Simulation summary

Calculations on ZnMnO3 [R-3] with AM05 yield a magnetic moment per atom of 0.60 μB per atom.

Calculations on Sc3CoPt2 [P4/mmm] with BLYP yield a magnetic moment per atom of 0.11 μB per atom.

With LDA, we obtain for W3Fe5 intermetallic [P4/mmm] a magnetic moment per atom of 1.01 μB per atom.

Calculations on Fe2Co intermetallic [P-3m1] with r2SCAN yield a magnetic moment per atom of 2.41 μB per atom.